DFT results

At the r2SCAN level, Sr2PdCu3Sn4 (space group P-4m2) shows a plasma frequency of 5.12 eV, a √⟨v_F²⟩ of 7.38 ×10⁵ m/s, a resistivity–mean free path product (ρλ) of 14.4 ×10⁻¹⁶ Ω m², an ωp,min of 3.19 eV, a plasma frequency along the direction where it is highest of 5.85 eV and a ρ × λ (best axis) of 11.2 ×10⁻¹⁶ Ω m².